Calculated properties

ordered In0.25Ga0.75P0.75As0.25 (Amm2) was studied in PBE, where its enthalpy of formation equals -0.35 eV per atom.